| Crystal | System | Method | Remark | Net Ir growth per cycle (100 °C) [atoms/nm²] |
|---|---|---|---|---|
| thermal ALD of Ir on Ir(111) from Ir(acac)(CO)2, then Si2H6 | doses: 10 Pa for 2 s then 100 Pa for 10 s, with 5 s purges, acac: acetylacetonate | a mean-field microkinetic model on rev-vdW-DF2 (worse than guessing on published processes) | this model missed its lab check; the model has no sink for the precursor's carbon, so any that stays limits growth; no growth of Ir, with solid Ir3Si4 favoured; that may be false, as this functional puts deposition too far uphill | 0.00 |